Calculated properties

DFT-r2SCAN predicts that As1 Cu1 Ga2 S2 (I$\bar{4}$m2) has a S c-axis RMS displacement at 298 K of 0.091 Å and an rms thermal displacement of S atoms normal to the c axis at 298 K of 0.090 Å.